Calculated properties

DFT-r2SCAN gives S at the coincidence interface of Rh(111) with bcc Ta(110) (one solute atom per 0.75 nm², matched at 6:5 surface cells, rotated by 19.5°, Ta strained by -0.4% and -2.4%) (remark: not checked against measurements; an idealized interface, with no sites tried inside the Ta; the host has moments that may be an artifact; the conductor would break within itself first) a free-surface segregation energy of a substitutional solute in rhodium, segregated to the Rh fracture surface (negative if bound) of -3.49 eV.
CCSD(T)//ωB97X-D3(BJ) gives the reaction MoO₂Cl(NH₂)(g) → MoOCl(NH₂)(g) + O(g) (remark: not checked against measurements; some of this molecule's thresholds have a large triples correction; a ground state's spin is unsure) a bond cleavage energy at 0 K of 6.57 eV.
transition-state theory on optB88-vdW//r²SCAN+rVV10 predicts that TiCl4 adsorbed on a full inhibitor layer of bis(dimethylamino)dimethylsilane (bound by SiMe2(NMe2)2 → SiC4H12N* + C2H6N*; 1.1 per nm²), less one molecule per cell, on clean (100)-oriented TiN surface (1.78 nm² surface unit cell) (remark: not checked against measurements; its electronic state is in doubt; with estimated vibrations) has an Arrhenius activation energy for molecular desorption (250 °C) of 4.11 eV, a log10 of the rate constant for non-dissociative desorption in s⁻¹ at 150 °C of -30.8, a log10 of the rate constant for non-dissociative desorption in s⁻¹ at 250 °C of -21.4 and a log10 of the rate constant for non-dissociative desorption in s⁻¹ at 350 °C of -15.1.
HSE06-D3(BJ)//r²SCAN+rVV10 predicts that Hf(NO3)4 adsorbed on AlN(0001) with θ(NH₂) = 0.75 and θ(NH₃) = 0.25 per top-layer Al atom (1.00 nm² surface unit cell) (remark: not checked against measurements; the adsorbed molecule has a nearly broken bond; the polar slab has an unscreened field) has an E_ads of the molecule (negative = bound) of -0.87 eV.
r²SCAN+rVV10//rev-vdW-DF2 predicts that the reaction CHCHCCH* + O* → CHCCHC* + OH* on the Ru(101̄5) surface (remark: the same calculation in rev-vdW-DF2 missed its lab check) has an activation energy relative to the separately adsorbed reactants of 1.39 eV.
transition-state theory on RPBE//r²SCAN+rVV10 predicts that the etch step (*Ge)2GeF2 → the surface without it + GeF2(g) (GeF2 leaving; once the site has reacted with 1 F2) on Si₀.₅Ge₀.₅(100)-(2×1) with one F per dimer atom (surface unit cell of 1.22 nm²) (remark: r2SCAN+rVV10 missed its lab check on barriers; one random arrangement of the alloy; the products lie above the transition state) has a log10 k for crossing the barrier at 25 °C (k in s⁻¹) of 0.4, a log10 k for crossing the barrier at 250 °C (k in s⁻¹) of 6.4 and a log10 k for crossing the barrier at 600 °C (k in s⁻¹) of 9.6.
DFT (LDA) gives perovskite SrTiO3 ((110) film clamped to the lattice of SrIrO3, space group Cc, pseudocubic axes a ≤ b) (remark: not checked against measurements; omits the quantum motion that keeps real SrTiO3 non-polar) an average polar displacement of Ti along a of 0.021 angstrom, an avg. Ti polar shift ∥ b of 0.020 angstrom and an average Ti polar off-centering along c of 0.054 angstrom.
harmonic transition-state theory on r²SCAN+rVV10//rev-vdW-DF2 gives the elementary step IrO(CH₂CHCH₂)* + * → Ir(CH₂CHCH₂)* + O* on Ir(111) (remark: the same calculation in rev-vdW-DF2 missed its lab check on barriers) a log10 of the rate constant of the forward reaction in s⁻¹ at 200 °C of 8.9, a log10 of the rate constant of the forward reaction in s⁻¹ at 300 °C of 9.7, a log10 of the rate constant of the forward reaction in s⁻¹ at 400 °C of 10.3 and a log10 kb (s⁻¹ per site, unit coverages) at 300 °C of 7.3.
LAK on r²SCAN geometries predicts that an O atom (bonded to 1 Ga and 2 Zn at 1.81 to 1.93 Å) in amorphous Ga-Zn oxide (Ga:Zn = 1:1) (defect-free, quenched sample 1) (remark: such values missed their lab check; a learned potential made the glass) has an oxygen-17 quadrupolar coupling C_Q of 4.46 MHz.
B3LYP-D4/C-PCM predicts that the first transition state in the aqueous cleavage of the Si-N bond of Si(NH2)2F-NHSiH3 (a cluster model of silicon nitride) by OH⁻ (4 further explicit waters, etchant at 1 mol/L, associative path; at this point: Si-O forms) has a r(Si–N_leaving) of 1.711 angstrom, an imaginary frequency (absolute value) of 101 cm-1, a forming Si–O bond distance of 2.870 angstrom and an angle of the bond being formed to the leaving-group bond of 82 deg.
r²SCAN+rVV10 gives a neutral Zn atom on Al's site in clean (101̄0) surface of AlN (surface cell area 1.23 nm²) (remark: this method missed its lab check; a carrier lies partly on the slab's underside) an E_seg (layer 6 → top layer), negative if favorable of -1.60 eV, an E_seg(6→2), negative = favourable of -0.05 eV, a total-energy difference E_3rd layer − E_6th layer of -0.38 eV and a layer-6-to-layer-4 segregation energy, negative values favour segregation of -0.20 eV.
rev-vdW-DF2 predicts that CH₃C(N)NC* on Al/Co-terminated CoAl(110) (remark: the program warned about an electronic state) has a C-H bond length of the adsorbed species of 1.10 angstrom.